Simulation summary

* Al2GaP3 (Pm, No. 6), Se_P defect (site 4 of 6), 1/12 substitution: DFT (r2SCAN) unit-cell edge length a 6.715 Å, b-axis length 3.891 Å, unit-cell parameter c 9.479 Å, average of the 4 shortest interatomic distances from the doping site 2.536 Å, ΔV_atom/V_atom 0.853 %
* Nb2Ni (I4/mcm), (100) surface, 12.3 Å film: HISS (remark: doubtful: it includes the strain energy of another functional's geometry) surface energy per unit area 2.72 J m-2
* Sn2Pb3Se5, slab model of the (010) surface, approximately 9 Å thick, {100} in cubic notation, with zinc replacing the outermost tin: hybrid DFT (HSE06) theoretical smallest valence-to-conduction band gap at the same k-point 0.730 eV
* Ga6In6As11P (Amm2, No. 38): hybrid DFT (HSE06) volume per atom 26.7 A^3/atom
* Mo3VS4Te4 (Pm), I substituting for Te (site 3 of 4), 1 in 8: rVV10 substitution energy E_sub 0.41 eV
* (110) In2AgSc3 surface (P4/mmm, No. 123), film 9.5 angstroms in thickness: DFT (r2SCAN) (remark: doubtful) D(E) averaged from about 0.2 eV below to about 0.2 eV above E_F 0.878 states/eV per atom
* Mg2VI6 (C2/m), sheet, 2 layers: r²SCAN+rVV10 magnetic moment 0.33 μ_B/atom
* RhCrTi2 (P4/mmm, No. 123): DFT (r2SCAN) unit-cell edge length a 3.024 Å, unit-cell parameter c 6.167 Å, crystal density 7.378 g/cm^3, average distance from each atom to its closest neighbor 2.616 Å, minimum distance between any two atoms 2.594 Å
* AlTe (C2/m, No. 12): r²SCAN+D3(BJ) theoretical smallest valence-to-conduction band gap at the same k-point 1.971 eV
* Sn2TiS6 (P-31m, No. 162): HSE06+D3 theoretical smallest valence-to-conduction band gap at the same k-point 1.246 eV
* chalcopyrite AlCuTe2, Re_Al defect, 1/8 substitution: hybrid DFT (HSE06) (remark: doubtful: it includes the strain energy of another functional's geometry) substitution energy E_sub 3.99 eV
* Sr2MnPt7P3 (F222), Sb substituting for P (4-fold site), 1 in 6: DFT (PBEsol) substitution energy E_sub 1.42 eV
* LaFeAl4 (Pmma), (001) surface, 20.7 Å film: hybrid DFT (HSE06) (remark: doubtful: it includes the strain energy of another functional's geometry) surface energy per unit area 1.25 J m-2
* CdSnSiO5 (C2/c), Ga substituting for Si, 1 in 4: HLE17 total spin magnetic moment of the cell 0.997 Bohr magnetons, max. atomic spin moment m_s 0.253 Bohr magnetons
* (010) BiCd2Ag3O6 surface (C2/m, No. 12), film 5.1 angstroms in thickness: DFT (PBEsol) surface energy per unit area 0.58 J m-2
* α-MgCl2 (R-3m), sheet, 1 layer: r²SCAN+D3(BJ) cleavage energy 0.20 J m-2
* scheelite-type WCaO4, Rh_W defect, 12.5% Rh doping: DFT (PBEsol) total spin magnetic moment of the cell 1 Bohr magnetons, max. atomic spin moment m_s 0.352 Bohr magnetons
* ilmenite SnCdO3, Hg_Cd defect, 1/8 substitution: DFT (r2SCAN) unit-cell edge length a 5.486 Å, unit-cell parameter c 15.04 Å, average of the 6 shortest interatomic distances from the doping site 2.425 Å, ΔV_atom/V_atom 0.517 %
* Zr2Sn2SSe7 (P3m1): PET-OMAD-S+D3(BJ) (machine-learned potential) bulk modulus 43 GPa
* AgPdAu2Sn16 (P2): PET-OMAD-S (machine-learned potential) bulk modulus 59 GPa
* (010) NiSrF4 surface (Cmc21, No. 36), film 7.2 angstroms in thickness: r²SCAN+rVV10 (remark: not the ground state) ionization potential 6.21 eV
* Fe3Pt6Mn2Ni (C2/m): hybrid DFT (HSE06) (remark: not the ground state; doubtful: the cell isn't fully relaxed) D(E) averaged from about 0.4 eV below to about 0.4 eV above E_F 0.239 states/eV per atom, spin polarization P close to the Fermi level -14.28 %, max. atomic spin moment m_s 4.330 Bohr magnetons, mixing energy relative to FePt2Ni and FePt2Mn in the P4/mmm structure 22.77 meV/atom
* BaSO4 (Pnma), Pb substituting for Ba, 1 in 8: r²SCAN+rVV10 theoretical width of the largest electronic gap close to E_F 5.717 eV, theoretical E_LUMO − E_HOMO 5.717 eV
* SnInTi4C2 (P-6m2, No. 187), Mg_In defect, 1/4 substitution: PET-OMAD-S (machine-learned potential) substitution energy E_sub 0.76 eV